Simulation summary

a-SiO2 slab with 4.1 surface OH per nm², RuO4 adsorbed on a full inhibitor layer of 1,3-dimethylimidazol-2-ylidene (bound by IMe + H* → C5H9N2*; 0.7 per nm²), supercell area of 1.45 nm² | transition-state theory on HSE06-D3(BJ)//r2SCAN+rVV10 (remark: not checked against measurements; one patch of a glass that a learned potential made; the slab has a lower form; with estimated vibrations) | activation energy for molecular desorption from the Arrhenius equation at 250 °C: 0.51 eV | log10 of the molecular desorption rate constant in s⁻¹ at 150 °C: 9.3 | log10 of the molecular desorption rate constant in s⁻¹ at 250 °C: 10.5 | log10 of the molecular desorption rate constant in s⁻¹ at 350 °C: 11.3
aqueous cleavage of the Si-O bond of Si(SiH3)3-OH (a cluster model of silicon) by HF2⁻, extra explicit waters: 3, etchant: 1 M, mechanism: direct (no adduct), path: alternative to the lowest found | LC-ωPBE-D3(BJ)/SMD//B3LYP-D4 (remark: this method missed its lab check) | ΔG‡ at 25 °C (maximum rise in G from the reactants or any prior minimum): 58.4 kJ mol⁻¹
an O vacancy near the interface of amorphous Al2O3 on amorphous InGaZnO4, 3.8 Å into the amorphous InGaZnO4 from interface 1, at a site bonded to 3 Ga | r2SCAN meta-GGA (remark: one site in one model; shallow levels aren't counted; a nearby site is lower; a lower state of another sort isn't counted; a lower structure may be missing) | most stable charge state over the full EF range of the a-InGaZnO4 bandgap: 2 e
Ru(0001) (clean surface), reaction [C2H3O2]* + Hf(NEtMe)4 → NEtMe* + [C2H3O2]Hf(NEtMe)3* (Hf(NEtMe)4 = tetrakis(ethylmethylamido)hafnium) at a full inhibitor layer of acetic acid (bound by AcOH → C2H3O2* + ½ H2; 7.6 per nm²), less one molecule per cell,, lateral cell area 1.57 nm², under 10 Pa of gas | transition-state theory on optB88-vdW//r2SCAN+rVV10 (remark: not checked against measurements; from a constrained structure, not a true saddle; with estimated vibrations) | decadic logarithm of the rate coefficient in s⁻¹ for reaction out of the adsorbed state at 250 °C: -19.0
MoSi2 (I4/mmm), free-standing 0.68 nm thick (110) film, 3 atomic layers, with 5.6 Cl atoms/nm² adsorbed in an ordered layer on the top face, 300 K, current along [1-1-1], by projection on atomic spheres | r2SCAN meta-GGA | fraction of the ballistic conductance carried by the adsorbed Cl atoms: 7.4 % | relative contribution of atomic layer 1 from the top (molybdenum and silicon) to the ballistic conductance: 38.4 % | relative contribution of atomic layer 2 from the top (molybdenum and silicon) to the ballistic conductance: 9.0 % | relative contribution of atomic layer 3 from the top (molybdenum and silicon) to the ballistic conductance: 45.2 %
Pt substituting for one Al atom at a depth of 4.7 Å in Al(111) | rev-vdW-DF2 (remark: this method missed its lab check on pure metals; run without spin, though it may be magnetic) | substitution energy E_sub (Pt on the Al site, elemental solid reference states): -1.82 eV
amorphous In2O3, O atom (bonded to 4 In at 2.17 to 2.38 Å), defect-free, quenched sample 3 | LAK on r2SCAN geometries (remark: such values missed their lab check; a learned potential made the glass) | ¹⁷O quadrupole coupling C_Q (eQV_zz/h): 2.20 MHz
Si(100)-(2×1), with one NH2 and one H on each dimer, and every NH2 on the same side of the row, etch step (*Si)2(*SiH)Si(NH2) + HF(g) + H2O(g) → (*Si)2(*SiH)SiF + H2O(g) + NH3(g) (HF replacing NH2, with H2O as the proton's relay), 1.18 nm² cell | transition-state theory on HSE06-D3(BJ)//r2SCAN+rVV10 (remark: r2SCAN+rVV10 missed its lab check on barriers) | log10(k/s⁻¹) for barrier crossing from the adsorbed state at 25 °C: 4.0 | log10(k/s⁻¹) for barrier crossing from the adsorbed state at 250 °C: 7.6 | log10(k/s⁻¹) for barrier crossing from the adsorbed state at 600 °C: 9.6
the reactant complex of the gas-phase abstraction Ru(EtCp)2 + CH3 → Ru(cyclo[C(CHCH3)CHCHCHCH])(EtCp) + CH4, doublet | ωB97X-D3(BJ) | molar entropy at 298 K and 1 bar referenced to the isolated reactants: -99.0 J/(mol K) | Hirshfeld group charge Q of the atoms originating from the first reactant: -0.01 e | net spin population on the first reactant fragment: 0.03
gaseous Rh(acac)⁻, doublet, anion of: (acetylacetonato)rhodium | ωB97X-D3(BJ) (remark: a ground state's spin is unsure) | ZPE correction: 3.035 eV
beta-Si3N4 (No. 176), P dopant on a Si site next to a B dopant on a Si site, charge +1, spin 1/2, about C1 symmetry, nucleus: N with 3 Si at 1.74 to 1.75 Å, 2.77 Å from the atom with the most spin | PBEsol on HSE06 geometries | isotropic part of the nitrogen-14 hyperfine tensor: 5.42 MHz | dipolar hyperfine coupling T of ¹⁴N (A∥ = A_iso + 2T): 5.75 MHz | quadrupolar coupling constant CQ for nitrogen-14: -1.27 MHz | spin density integrated over the atom's Voronoi cell: 0.109 electrons
amorphous hydrogenated silicon carbonitride (a-SiCN:H) containing 21 at.% hydrogen (Si46N32C26H28 model), one CH4 molecule, bottleneck in one amorphous cell, ringed by 11 Si, 5 C and 6 N atoms, centred 1.82 Å from the closest atom of the unperturbed matrix, shortest contact d(H–H) = 1.73 Å | r2SCAN on r2SCAN+rVV10 geometries (remark: not checked against measurements; the glass is a bond-switching model; for the intact gas, which may also react with the glass) | bottleneck energy of the easiest permeation path through the glass, relative to the permeant in vacuum: 1.28 eV
gas-phase reaction AsH2(SMe) → AsH2 + SMe | a collision-limit estimate on CCSD(T)//PBE0-D3(BJ) (remark: not checked against measurements) | upper bound on log10(k∞/s⁻¹) at 200 °C: -8.1 | upper bound on log10(k∞/s⁻¹) at 300 °C: -3.5 | upper bound on log10(k∞/s⁻¹) at 400 °C: -0.4
gaseous HCS, name: thioformyl radical | ωB97X-D3(BJ) | C Hirshfeld charge: -0.10 e | S Hirshfeld charge: 0.01 e | H Hirshfeld charge: 0.08 e | net Hirshfeld spin population at the C site: 0.56 | net Hirshfeld spin population at the S site: 0.37 | net Hirshfeld spin population at the H site: 0.07
amorphous In-Zn-O with In:Zn = 2:1, In atom (bonded to 6 O; 3.75 Å from the defect) at an O vacancy holding one H (charge +1; as H on metal; the missing O was bonded to 2 In and 2 Zn; nearest metals In at 2.1 Å, Zn at 2.2 Å, Zn at 2.6 Å, In at 2.6 Å and Zn at 3.3 Å) | r2SCAN meta-GGA (remark: such values missed their lab check, which had only other elements; a learned potential made the glass) | indium-115 quadrupolar coupling C_Q: -230 MHz | EFG asymmetry parameter η: 0.41
amorphous In-Ga-O with In:Ga = 1:2, O atom (neighbours Ga at 1.89 Å (which has 5 O), In at 2.07 Å (5 O), In at 2.19 Å (5 O); 2.36 Å from the defect) at an O vacancy (charge +1; the missing O was bonded to 1 In and 2 Ga; nearest metals Ga at 1.8 Å, Ga at 1.9 Å, In at 2.0 Å, Ga at 3.0 Å and Ga at 3.3 Å) | r2SCAN meta-GGA (remark: a learned potential made the glass; this form is never the stable one in HSE06) | local s spin magnetization inside the PAW sphere: 0.009 electrons | l = 1 projected spin population in the atom's PAW augmentation sphere: 0.055 electrons